O-precovered W(110) (θ = 0.5 ML, threefold hollows, 2×1 structure), full inhibitor layer of butanethiol (bound by BuSH → C4H9S* + ½ H2), 1.70 nm² cell, 5.3 molecules per nm² by r2SCAN+rVV10 → ⟨d(S–W)⟩ for bonds to the surface 2.54 angstrom, mean Q_Bader of a molecule's largest adsorbed fragment -0.40 e, supercell dipole moment change from the uninhibited surface, positive when the positive end points to the vacuum 1.71 e Å
Ru(0001) (clean surface), tris(tert-butoxy)(hydroxy)silane adsorbed on a full inhibitor layer of aniline (bound by aniline → C6H6N* + ½ H2; 1.9 per nm²), 1.57 nm² cell by transition-state theory on r2SCAN+rVV10 (remark: not checked against measurements; with estimated vibrations) → activation energy of non-dissociative desorption at 250 °C (Arrhenius) 1.46 eV, log₁₀ of the Arrhenius prefactor for desorption of the intact molecule, in s⁻¹, at 250 °C 19.7, log10 k_des (k_des in s⁻¹) for desorption of the intact molecule at 150 °C 2.3, log10 k_des (k_des in s⁻¹) for desorption of the intact molecule at 250 °C 5.6, log10 k_des (k_des in s⁻¹) for desorption of the intact molecule at 350 °C 7.9
amorphous SiO2 functionalized with 4.1 Si-CH3 groups per square nanometer, (1-ethyl-1,4-cyclohexadiene)(ethylbenzene)ruthenium adsorbed, 1.45 nm² cell by transition-state theory on rev-vdW-DF2//r2SCAN+rVV10 (remark: not checked against measurements; one patch of a glass that a learned potential made; the slab may have a lower form) → log10 k_des (k_des in s⁻¹) for desorption of the intact molecule at 150 °C 11.8
a-HfO2 slab with 6.7 surface OH per nm², (cyclopentadienyl)tris(dimethylamido)hafnium adsorbed on a full inhibitor layer of 1-hexyne (bound by BuCCH + OH* → C6H9* + H2O; 5.0 per nm²), less one molecule per cell,, 1.19 nm² cell by rev-vdW-DF2//r2SCAN+rVV10 (remark: not checked against measurements; one patch of a glass that a learned potential made) → energy change on adsorption of the intact molecule (negative if bound) -0.69 eV
Cu(110) (clean surface), reaction MoCl5 → MoCl4* + Cl* at a full inhibitor layer of aniline (bound by aniline → C6H6N* + ½ H2; 3.7 per nm²), less one molecule per cell,, 1.08 nm² cell, gas at 10 Pa by transition-state theory on rev-vdW-DF2//r2SCAN+rVV10 (remark: not checked against measurements; other bonds change too; the inhibitors move aside, over an unknown barrier; with estimated vibrations) → Ea(from adsorbed state, 400 °C) in the Arrhenius rate law 0.30 eV, lg(k/s⁻¹) for the reaction starting from the adsorbed state, 400 °C 11.0, log kb (base 10, backward reaction, s⁻¹) at 400 °C 11.6, log10 of the forward rate per site in s⁻¹ at 400 °C, ignoring the reverse reaction 4.1
amorphous Al2O3 with 7.2 OH per nm², bis(acetylacetonato)dioxomolybdenum adsorbed on a full inhibitor layer of aniline (bound by aniline + OH* → C6H6N* + H2O; 4.5 per nm²), 1.11 nm² cell, gas at 10 Pa by transition-state theory on rev-vdW-DF2//r2SCAN+rVV10 (remark: not checked against measurements; crowded by its periodic images; one patch of a glass that a learned potential made; the slab has a lower form; with estimated vibrations) → log₁₀ of the equilibrium fractional surface coverage of the undissociated molecule at 250 °C, reactions excluded -8.5
clean TiN(100), reaction Mo(CO)6 → Mo(CO)5* + CO* at a full inhibitor layer of hexanethiol (bound by HexSH → C6H13S* + ½ H2; 5.6 per nm²), 1.78 nm² cell by optB88-vdW//r2SCAN+rVV10 (remark: not checked against measurements; from a constrained structure, not a true saddle; its electronic state is in doubt) → TS energy relative to separated reactants 8.23 eV, energy barrier with respect to the adsorbed state 8.66 eV, TS energy on the inhibited surface relative to that on the uninhibited surface, each at its best site 9.05 eV
Mo(110) (clean surface), reaction [C4H9O3P]H* + MoF6 → [C4H9O3P]MoF5* + HF at a full inhibitor layer of butylphosphonic acid (bound by BuPO3H2 → PC4H10O3* + ½ H2; 5.9 per nm²), 1.54 nm² cell by optB88-vdW//r2SCAN+rVV10 (remark: not checked against measurements; from a constrained structure, not a true saddle; its electronic state is in doubt; the adsorbed precursor is ionized, so this holds only at about one per cell) → energy barrier with respect to the adsorbed state 4.79 eV